Simulation summary

CoWF6 in R-3 / DFT (PBEsol) (remark: doubtful) / volume 14 Å3/atom
Sc3Pb in P63/mmc / HSE06 hybrid DFT / bulk modulus B 67 GPa
AGSe in Amm2 / DFT (PBEsol) / ΔH_f -0.2 eV/atom [experimental value: AgGaSe2 (I-42d): formation enthalpy -239.4 kJ/mol (298 K, EMF)]
AgIn2PSe2 in I-4m2 / MN15-L / hole effective mass m_h* harmonically averaged over directions 0.188 m₀
ordered AgGe₀.₅Sn₀.₅ in P4/mmm / HSE06 hybrid DFT (remark: doubtful) / average v_F 11.46 10⁵ m/s
CdHg₂Zn₃S₆ in P3m1 / DFT (PBEsol) / Debye temperature (elastic) 238.2 K
SrCuBiSe₃ in P2₁/m / PET-OMAD-S+D3(BJ) (machine-learned potential) / min. optical phonon freq. at Γ (imag. as negative) 35.14 cm-1 / direction-averaged lattice contribution to the thermal conductivity at 300 K 1.454 W m-1 K-1 / mean phonon thermal conductivity κ_ph at 300 K, excluding phonon-isotope scattering 1.459 W m-1 K-1
ZnSc₂GeN₄ in Pm / optB86b-vdW / electron effective mass m* 0.21 m₀